First-principles data

crystal; system; method; remark; result
the aqueous cleavage of the Si-Si bond of SiF3-SiH2F (a cluster model of silicon) by HF; 3 further explicit waters, etchant at 1 mol/L, associative path; DLPNO-CCSD(T)/CBS//B3LYP-D4 plus ωB97M-V/SMD solvation; this method missed its lab check; "activation free energy at 25 °C (largest rise from the reactants or any earlier minimum, on or off the pathway) 111.3 kJ/mol; common logarithm of the transition-state theory (TST) rate per bond per second in 1 molar etchant at 25 °C -6.7"
cleavage of the Si–O bond by aqueous HF2⁻ in the SiF3-OSiH3 cluster model of SiO2; 6 further explicit waters, etchant at 1 mol/L, an alternative to the lowest path found, associative path; r²SCAN-D4/SMD//B3LYP-D4; "this method missed its lab check; rough, as a constrained structure stands in for a saddle"; ΔG‡ at 25 °C (maximum rise in G from the reactants or any prior minimum) 36.6 kJ/mol
aqueous Si(SiH3)3–Br + H2O reaction (Si–Br cleavage, cluster model of Si following a halogen etch); 2 further explicit waters, in pure water, associative path; ωB97M-V/C-PCM//B3LYP-D4; "this method missed its lab check; rough, as its top isn't a saddle"; "ΔG‡ at 25 °C (maximum rise in G from the reactants or any prior minimum) 30.3 kJ/mol; per-bond log10 TST rate (rate in s⁻¹) in water alone at T = 25 °C 7.5"
breaking of the Si-O bond in a cluster model of SiO2, SiF3-OSiH3, by aqueous H2O2 along a pathway that preserves the latter's O-O bond; 3 further explicit waters, etchant at 1 mol/L, an alternative to the lowest path found, associative path; ωB97M-V/C-PCM//B3LYP-D4; this method missed its lab check; ΔG‡ at 25 °C (maximum rise in G from the reactants or any prior minimum) 77.5 kJ/mol
HF-mediated Si–N bond cleavage in the Si(NH2)3-NH2 cluster model of SiN_x in water; 6 further explicit waters, etchant at 1 mol/L, associative path; PBE0-D3(BJ)/SMD//B3LYP-D4; "this method missed its lab check; ωB97M-V's Si-N barriers are far below those from measured etch rates"; "ΔG‡ at 25 °C (maximum rise in G from the reactants or any prior minimum) 28.2 kJ/mol; common logarithm of the transition-state theory (TST) rate per bond per second in 1 molar etchant at 25 °C 7.8"
reaction in which ClO⁻ in water oxidizes the silicon–silicon bond of the Si model cluster Si(SiH3)3-SiH3; 3 further explicit waters, etchant at 1 mol/L, multistep oxidation; PBE0-D3(BJ)/SMD//B3LYP-D4; "this method missed its lab check; only the oxidant's O transfer was searched, and its Cl transfer may be much faster"; "ΔG‡ at 25 °C (maximum rise in G from the reactants or any prior minimum) 49.7 kJ/mol; common logarithm of the transition-state theory (TST) rate per bond per second in 1 molar etchant at 25 °C 4.1"
breaking of the Si–H bond in SiH3-H by aqueous NH2O⁻; 3 further explicit waters, etchant at 1 mol/L, associative path; r²SCAN-D4/SMD//B3LYP-D4; this method missed its lab check; "ΔG‡ at 25 °C (maximum rise in G from the reactants or any prior minimum) 57.2 kJ/mol; common logarithm of the transition-state theory (TST) rate per bond per second in 1 molar etchant at 25 °C 2.8"
hydrolysis of the Si–F bond of Si(OH)3-F in water; 6 further explicit waters, in pure water, an alternative to the lowest path found, associative path; r²SCAN-D4/SMD//B3LYP-D4; this method missed its lab check; ΔG‡ at 25 °C (maximum rise in G from the reactants or any prior minimum) 66.0 kJ/mol